Simulation summary

r2SCAN run on YZrFe4Si4 [P4/mmm, #123] finished: elastic constant (C11) = 194 GPa, elastic constant (C12) = 133 GPa, elastic constant (C13) = 90.8 GPa, elastic constant (C33) = 255 GPa, elastic constant (C44) = 93.7 GPa, elastic constant (C66) = 112 GPa
r2SCAN run on HfPd2Al5 [I4/mmm, #139] finished: mean Bader basin volume (Hf) = 17.2 Å³, mean Bader basin volume (Pd) = 22.5 Å³, mean Bader basin volume (Al) = 12.5 Å³